First-principles data

wurtzite InN in P6_3mc, no. 186, C dopant on an In site (CIn), charge state +1, off-center C, free-carrier scattering neglected, defect concentration 1×10²⁰ cm⁻³ | PBEsol (partly with r2SCAN force constants) + T-matrix and Boltzmann transport (remark: the same calculation in r2SCAN missed its lab check on dopants that give free carriers; the defect's scattering is probably a little low; from a small supercell, whose images affect the defect strongly; the host's gap nearly or wholly closes in this functional) | mean inverse phonon lifetime at 0.5 THz from defect-induced force-constant changes alone 0.19 ns⁻¹ | mean inverse phonon lifetime at 1 THz from defect-induced force-constant changes alone 7.0 ns⁻¹ | mean inverse phonon lifetime at 1.5 THz from defect-induced force-constant changes alone 110 ns⁻¹ | mean inverse phonon lifetime at 2 THz from defect-induced force-constant changes alone 59 ns⁻¹ | mean inverse phonon lifetime at 3 THz from defect-induced force-constant changes alone 93 ns⁻¹ | mean inverse phonon lifetime at 4 THz from defect-induced force-constant changes alone 98 ns⁻¹
bixbyite In2O3 in Ia-3, Ru on In's site, S6-symmetric In site, charge +2, 3 unpaired electrons, no free-carrier scattering, 1e20 defects/cm³ | r2SCAN + T-matrix and Boltzmann transport (remark: this method missed its lab check on dopants that give free carriers; the defect's scattering is probably a little low; leaves out scattering by the defect's spin or reorientation; the change in the bonds probably reaches beyond the atoms calculated) | mean inverse phonon lifetime at 0.5 THz from defect-induced force-constant changes alone 0.016 ns⁻¹ | mean inverse phonon lifetime at 1 THz from defect-induced force-constant changes alone 0.24 ns⁻¹ | mean inverse phonon lifetime at 1.5 THz from defect-induced force-constant changes alone 1.3 ns⁻¹ | mean inverse phonon lifetime at 2 THz from defect-induced force-constant changes alone 5.3 ns⁻¹ | mean inverse phonon lifetime at 3 THz from defect-induced force-constant changes alone 39 ns⁻¹ | mean inverse phonon lifetime at 4 THz from defect-induced force-constant changes alone 65 ns⁻¹
wurtzite ZnO in P6_3mc, no. 186, N dopant on an O site (NO), neutral charge state, 1 unpaired electron, defect concentration 1 × 10²⁰ cm⁻³ | HSE06 (partly with r2SCAN force constants) + T-matrix and Boltzmann transport (remark: the same calculation in r2SCAN missed its lab check; leaves out scattering by the defect's spin or reorientation; the change in the bonds probably reaches beyond the atoms calculated) | mean inverse phonon lifetime at 1.5 THz from defect-induced force-constant changes alone 12 ns⁻¹ | mean inverse phonon lifetime at 2 THz from defect-induced force-constant changes alone 27 ns⁻¹ | mean inverse phonon lifetime at 3 THz from defect-induced force-constant changes alone 29 ns⁻¹ | mean inverse phonon lifetime at 4 THz from defect-induced force-constant changes alone 16 ns⁻¹
ZnInGaO4 in R3m, no. 160, Y dopant on a Zn site (YZn), modeled as ordered, q = +1 defects at 1E20/cm³, no phonon scattering by electrons or holes | HSE06 (partly with r2SCAN force constants) + T-matrix and Boltzmann transport (remark: the same calculation in r2SCAN missed its lab check on dopants that give free carriers; the defect's scattering is probably a little low; the real, disordered material conducts heat much less well) | mean inverse phonon lifetime at 0.5 THz from defect-induced force-constant changes alone 0.041 ns⁻¹ | mean inverse phonon lifetime at 1 THz from defect-induced force-constant changes alone 0.62 ns⁻¹ | mean inverse phonon lifetime at 1.5 THz from defect-induced force-constant changes alone 5.1 ns⁻¹
alpha-Ga2O3 in R-3c, no. 167, F at an interstitial site (F_i), q = -1, n_def = 1 × 10²⁰ cm⁻³, no scattering by free carriers | HSE06 (partly with r2SCAN force constants) + T-matrix and Boltzmann transport (remark: the same calculation in r2SCAN missed its lab check on dopants that give free carriers; the defect's scattering is probably a little low) | mean inverse phonon lifetime at 1.5 THz from defect-induced force-constant changes alone 0.75 ns⁻¹ | mean inverse phonon lifetime at 2 THz from defect-induced force-constant changes alone 2.3 ns⁻¹ | mean inverse phonon lifetime at 3 THz from defect-induced force-constant changes alone 15 ns⁻¹ | mean inverse phonon lifetime at 4 THz from defect-induced force-constant changes alone 54 ns⁻¹ | mean inverse phonon lifetime at 6 THz from defect-induced force-constant changes alone 72 ns⁻¹ | mean inverse phonon lifetime at 8 THz from defect-induced force-constant changes alone 110 ns⁻¹